Simulation summary

Crystal  Space group  Case  Theory  Result
ZnGaAlSe₄  I-4  under an applied pressure of 0.5 GPa  r2SCAN  calculated minimum direct band gap 2.583 eV
MnFe₃  P4/mmm  -  LDA  density of states within about 0.2 eV of the Fermi energy 1.115 states/eV per atom; mean Fermi velocity ⟨vF⟩ 2.414 10⁵ m/s; DOS spin polarization near EF 40.14 %; largest single-site spin moment (m_max) 2.198 μB
NiAs-type TiAs  -  biaxial ε∥ = -0.8%, (0001) plane  MS2  density of states within about 0.2 eV of the Fermi energy 0.755 states/eV per atom; mean Fermi velocity ⟨vF⟩ 3.243 10⁵ m/s; strain energy per atom 1.274 meV atom⁻¹; avg. in-plane stress (+ = tension) -1.134 GPa
TiMo₂TaTe₈  Pmm2  -  rev-vdW-DF2  volume per atom 26.2 Å^3/atom
YTaP2Cl2  P-6m2  -  r2SCAN+D3(BJ)  volume per atom 20.6 Å^3/atom
NbWS₃Se  P3m1  +3% biaxial strain in (0001), no Poisson relaxation  LDA  calculated Eg 0.00 eV
Cr₁₀BGe₆  P-31m  -  PBE  cell length a 7.148 Å; unit-cell parameter c 4.843 Å
MoNbS₄  P-6m2  biaxial ε∥ = -1.2%, (0001) plane  PBE+D3(BJ)  lowest optical-branch frequency at the BZ center (negative for an imaginary mode) 31.40 1/cm